Calculated properties

Formula  Space group  Theory  Maximum local moment m_max [Bohr magnetons]  μ_0M [T]  Modulus of the electron spin polarization P(E_F) [%]  Energy gain of the FM state over the most stable alternative spin configuration [meV per magnetic atom]
YCr2H6  Pmma  DFT (PBEsol)  0.53  0.00  0.0  -31